DFT results

Within rev-vdW-DF2//r²SCAN+rVV10, the etch step (*NH)2(*O)SiF + HF(g) + H2O(g) → (*NH)(*O)SiF2 + *NH2 + H2O(g) (HF breaking the Si-N back bond, with H2O as the proton's relay) on Si₂N₂O (amorphous, surface groups per nm²: 1.7 NH₂, 3.4 OH, 3.4 NH) (starting coordination of the Si site: 1 F at 1.59 Å + 1 O at 1.64 Å + 2 N at 1.69, 1.71 Å, scissile bond 1.71 Å, A_cell = 1.18 nm²) (remark: r2SCAN+rVV10 missed its lab check on barriers; its edge-sharing tetrahedra may be unusually reactive; one patch of a glass that a learned potential made; one site of one small amorphous model; the surface is metastable, as it has a lower form) is found to have an intrinsic activation barrier (referenced to the adsorbed reactants) of 0.77 eV, a TS energy relative to isolated reactants of -0.37 eV and a reverse barrier from the adsorbed products of 1.30 eV.
Within r²SCAN+rVV10, the reaction NH3(g) + CH3* → NH2* + CH4(g) (exchange with a surface group; the molecule's H atom bonds to the surface group's C atom, and the rest of the molecule stays on the surface) at a surface Ga atom on otherwise clean GaN(10-10), strained by −3.0% in its plane (a neighbouring N bears H, 1.24 nm² cell) (remark: not checked against measurements) is found to have a transition-state energy relative to the adsorbed state of 1.60 eV, an ETS relative to separated reactants of -0.17 eV and a reverse barrier from the adsorbed products of 0.89 eV.
Within r²SCAN+rVV10, the reaction GeH4(g) → GeH3* + H* (dissociative adsorption; GeH3 goes to the Sn atom and H to the Ge atom) at neighbouring atoms of two dimers in one row (bare Ge and bare Sn) on clean Ge(001) 2×1 (2.56 nm² slab cell) (remark: this method missed its lab check on barriers) is found to have a transition-state energy relative to the adsorbed state of 0.71 eV, an ETS relative to separated reactants of 0.32 eV, an energy barrier of the reverse step of 1.46 eV and a max(Ej − Ei) over all states i and later states j of the reaction path of 0.71 eV.
The reaction O-Hf(NMe2)3* + H2O → O-Hf(NMe2)2(OH)* + HNMe2 (co-reactant's ligand exchange; following O-H* + Hf(NMe2)4 → O-Hf(NMe2)3* + HNMe2; the grafted Hf is bonded to one O and one OH of the surface) on a-InGaZnO₄ with 6.9 OH/nm² (1.16 nm² slab cell) was studied in RPBE//r²SCAN+rVV10 (remark: r2SCAN+rVV10 missed its lab check on barriers; a barrierless path may exist; a higher saddle may lie on the way; one patch of a glass that a learned potential made; other bonds change too; the saddle covers only a later part of the step), where its activation energy from the start of the reaction path equals -0.03 eV, its ETS relative to separated reactants equals -0.05 eV, its reverse barrier from the adsorbed products equals 0.77 eV and its overall activation energy, largest rise from any state to a later one, with desorption included equals 0.67 eV.
Within optB88-vdW//r²SCAN+rVV10, the reaction ZrCp(NMe2)3 → Zr(C5H5)(NMe2)2* + NMe2* (ZrCp(NMe2)3 = (cyclopentadienyl)tris(dimethylamido)zirconium) on bare W(110) (1.13 nm² cell) (remark: r2SCAN+rVV10 missed its lab check on barriers; crowded by its periodic images; the adsorbed molecule has a nearly broken bond) is found to have a ΔE‡ (from the adsorbed state) of 0.84 eV.
The etch step (*Si)2(*SiBr)SiBr + H(g) → Si-H-Si, with the radical bridging the two atoms whose bond has parted (H• breaking the Si-Si back bond) on Si(100)-(2×1) surface with every surface dimer terminated by one Br per atom (lateral cell area of 1.18 nm²) was studied in r²SCAN+rVV10 (remark: this method missed its lab check on barriers; semilocal DFT tends to lower or remove radicals' barriers; the saddle covers only a later part of the step), where its activation energy from the initial state equals 0.19 eV and its transition state energy with respect to the separated reactants equals -0.54 eV.
Within rev-vdW-DF2//r²SCAN+rVV10, the reaction OH* + EtSH → SEt* + H2O (surface group's replacement) on hydroxylated bixbyite In₂O₃(111) surface with a bridging OH density of 3.4 nm⁻² (1.78 nm² slab cell) (remark: not checked against measurements; a barrierless path may exist; a higher saddle may lie on the way; the saddle covers only a later part of the step) is found to have an activation energy from the start of the reaction path of 0.24 eV, an ETS relative to separated reactants of -0.85 eV, a reverse barrier from the adsorbed products of 0.53 eV and an overall activation energy, largest rise from any state to a later one, with desorption included of 0.74 eV.
Within HSE06-D3(BJ)//r²SCAN+rVV10 with a ωB97M-V cluster correction, the etch step (*N)2(*NH)SiF + CH3F(g) → (*N)2SiF2 + *NH(CH3) (CH3F breaking the Si-N back bond (to *NH)) on β-Si3N4(0001) with 6.0 F and 6.0 NH per nm² (1.50 nm² cell) (remark: r2SCAN+rVV10 missed its lab check on barriers; a lower path may exist) is found to have an intrinsic activation barrier (referenced to the adsorbed reactants) of 3.97 eV, a TS energy relative to isolated reactants of 3.65 eV, a backward barrier from a reaction intermediate of 2.51 eV and an overall forward barrier (maximum energy rise between any two states in reaction order) of 3.97 eV.
The reaction PH3(g) → PH2* + H* (dissociative adsorption) at the two atoms of one dimer (bare Ge and bare Ge) on bare Si(001)-2×1 capped with three atomic layers of Ge (2.36 nm² slab cell) was studied in HSE06-D3(BJ)//r²SCAN+rVV10 (remark: r2SCAN+rVV10 missed its lab check on barriers), where its transition-state energy relative to the adsorbed state equals 1.08 eV, its ETS relative to separated reactants equals -0.10 eV and its energy barrier of the reverse step equals 1.50 eV.
Within HSE06-D3(BJ)//r²SCAN+rVV10, the reaction aniline → NHPh* + H* (by N-H scission) on hydroxylated monoclinic ZrO₂ (1̄11) surface with a bridging OH density of 4.5 nm⁻² (lateral cell area: 1.33 nm²) (remark: r2SCAN+rVV10 missed its lab check on barriers; includes a rearrangement of the surface) is found to have a ΔE‡ (from the adsorbed state) of 0.92 eV.
The etch step (*O)3SiF + H2O(g) + H2O(g) → (*O)2SiF(OH) + *OH + H2O(g) (H2O breaking the Si-O back bond, with a second H2O as the proton's relay) on (101) surface of α-cristobalite SiO₂ with a single-silanol density of 4.9 nm⁻² (periodic slab with a lateral area of 1.63 nm²) was studied in RPBE//r²SCAN+rVV10 (remark: r2SCAN+rVV10 missed its lab check on barriers), where its intrinsic activation barrier (referenced to the adsorbed reactants) equals 1.72 eV, its TS energy relative to isolated reactants equals 1.28 eV and its reverse barrier from the adsorbed products equals 0.33 eV.
The reaction Si-N + NH3 → Si-NH2 + H-N of one molecule with one Si-N bond in vitreous Si₄O₅N₂ (a single 1.71 Å bond taken as typical, Si under attack has 1 Si–O and 3 Si–N bonds, leaving N bridges 3 Si with angles of 113° and 119° to the attacked bond) was studied in r²SCAN+rVV10 (remark: barely checked against measurements; a learned potential made the glass; other bonds change too; probably about 0.2 eV too low, to judge by coupled cluster on molecules; includes the molecule's move from another atom, where it may react more easily; the attacked bond doesn't fully break), where its transition-state energy above the molecule's lowest state beside the bond equals 2.56 eV.
Within rev-vdW-DF2//r²SCAN+rVV10, the reaction Ru(dmbd)(CO)3 → Ru(dmbd)(CO)2* + CO (Ru(dmbd)(CO)3 = tricarbonyl(2,3-dimethylbutadiene)ruthenium) on native oxide of molybdenum, modeled as amorphous MoO₃ with 4.1 OH per nm² (lateral cell area: 1.46 nm²) (remark: r2SCAN+rVV10 missed its lab check on barriers; an approximate top, which may be no true saddle; an electron probably moves on adsorption; its electronic state is in doubt; one patch of a glass that a learned potential made) is found to have a ΔE‡ (from the adsorbed state) of 1.07 eV.
Within RPBE//r²SCAN+rVV10, the reaction P (adatom) + Si (top layer) → P (top layer) + Si (adatom) (an adatom's exchange into the top layer) on Si₀.₇₅Ge₀.₂₅ (001) 2x1, clean, fully strained to Si, in-plane strain −1.0% (2.36 nm² slab cell) (remark: not checked against measurements; one random arrangement of the alloy) is found to have an activation energy Ea of 1.00 eV, an energy barrier of the reverse step of 0.89 eV and a max(Ej − Ei) over all states i and later states j of the reaction path of 1.06 eV.
The reaction Si-H + NH3 → Si-NH2 + H2 of one molecule with one Si-H bond in a-SiN:H with 20 at.% H (Si₄₄N₆₂H₂₆ model) (single representative bond, r = 1.48 Å, attacked Si: r(Si-H) = 1.48 Å, r(Si-N) = 1.73/1.74/1.81 Å, leaving H: bound to 1 Si) was studied in r²SCAN+rVV10 (remark: barely checked against measurements; the glass is a bond-switching model; probably about 0.2 eV too low, to judge by coupled cluster on molecules), where its transition-state energy above the molecule's lowest state beside the bond equals 2.02 eV.
The reaction OH* + PhPO3H2 → C6H6O3P* + H2O (PhPO3H2 = phenylphosphonic acid) on amorphous Al2O3 with 7.2 OH per nm² (1.11 nm² cell) was studied in HSE06-D3(BJ)//r²SCAN+rVV10 (remark: r2SCAN+rVV10 missed its lab check on barriers; includes a surface proton's move; one patch of a glass that a learned potential made; the slab has a lower form), where its ΔE‡ (from the adsorbed state) equals 0.49 eV.
The reaction O-H* + O-ZnEt* → (O)2Zn* + C2H6 (later ligand exchange; following O-H* + ZnEt2 → O-ZnEt* + C2H6; the grafted Zn is bonded to one O and one OH of the surface) on hydroxylated monoclinic HfO₂(1̄11) with 2.3 terminal and 2.3 bridging OH/nm² (1.31 nm² slab cell) was studied in r²SCAN+rVV10 (remark: this method missed its lab check on barriers), where its activation energy Ea equals 1.72 eV and its reverse barrier from the adsorbed products equals 0.92 eV.
Within r²SCAN+rVV10, the reaction 2 Sb (top layer) → Sb2(g) + a dimer vacancy (desorption of a group V dimer) at the two atoms of one dimer (bare Sb and bare Sb) on clean Si(001)-2×1, strained by −3.0% in its plane, with its top layer of Sb (2.22 nm² slab cell) (remark: not checked against measurements; for the first to leave a perfect terrace) is found to have an activation energy Ea of 3.01 eV, a reverse barrier from the adsorbed products of 0.19 eV and an overall activation energy, largest rise from any state to a later one, with desorption included of 3.66 eV.
The reaction C6H6N* + H2 → aniline + H* at a full inhibitor layer of aniline (bound by aniline → C6H6N* + ½ H2; 4.5 per nm²) on clean TiN(100) (lateral cell area: 1.78 nm²) was studied in rev-vdW-DF2//r²SCAN+rVV10 (remark: r2SCAN+rVV10 missed its lab check on layers' densities and losses), where its ΔE‡ (from the adsorbed state) equals 0.48 eV, its ETS relative to the separated reactants equals 0.30 eV, its ΔE_rxn (separated reactants → adsorbed products) equals 0.06 eV, its ΔE_rxn (separated reactants → separated products) equals 1.60 eV and its energy of desorption of the volatile product equals 1.54 eV.
Within rev-vdW-DF2//r²SCAN+rVV10, the reaction CH3(g) + H* → CH4(g) (abstraction by a radical) at a surface C atom at a step's edge on hydrogen-covered (0001) face of 4H-SiC with bilayer-high surface steps (2.62 nm² slab cell) (remark: r2SCAN+rVV10 missed its lab check on barriers) is found to have a transition-state energy relative to the adsorbed state of 0.31 eV, an ETS relative to separated reactants of 0.14 eV, a reverse barrier from the adsorbed products of 0.65 eV and an overall activation energy, largest rise from any state to a later one, with desorption included of 0.31 eV.
The reaction H* + H* → H2(g) (recombinative desorption) at neighbouring atoms of two dimers in one row (Ge-H and Ge-H) on H-passivated Ge(001) (2×1) in which the first atom's dimer partner is one C atom (2.56 nm² slab cell) was studied in RPBE//r²SCAN+rVV10 (remark: r2SCAN+rVV10 missed its lab check on barriers), where its activation energy Ea equals 1.42 eV and its reverse barrier from the adsorbed products equals 0.37 eV.
The reaction CoCp2 → C10H9Co* + H* (by C-H scission; CoCp2 = bis(cyclopentadienyl)cobalt) on Cu₂O(100) with 5.6 bridging OH/nm² (model of native copper oxide) (lateral cell area: 1.43 nm²) was studied in r²SCAN+rVV10 (remark: this method missed its lab check on barriers; a higher saddle may lie on the way), where its ΔE‡ (from the adsorbed state) equals 1.31 eV and its ETS relative to the separated reactants equals 0.52 eV.
The reaction SiH4(g) + H* → SiH3* + H2(g) (exchange with a surface group; the molecule's Si atom gives one of its own H atoms to the leaving group, and takes the surface's) at a surface In atom on H-terminated InN(0001) (H coverage of 3/4 monolayer, surface supercell of 1.30 nm²) was studied in RPBE//r²SCAN+rVV10 (remark: not checked against measurements; the saddle covers only part of the step), where its transition-state energy relative to the adsorbed state equals 1.01 eV, its ETS relative to separated reactants equals 0.98 eV and its reverse barrier from the adsorbed products equals 1.07 eV.
Within HSE06-D3(BJ)//r²SCAN+rVV10, the reaction CH3* + H* → CH4(g) (recombinative desorption) at the two atoms of one dimer (Ga-CH3 and P-H) on otherwise clean GaP(001)-2×4 with mixed dimers (2.36 nm² cell) (remark: r2SCAN+rVV10 missed its lab check on barriers; a higher saddle may lie on the way; the surface rearranged as it relaxed) is found to have an activation energy Ea of 1.67 eV and a reverse barrier from the adsorbed products of 1.62 eV.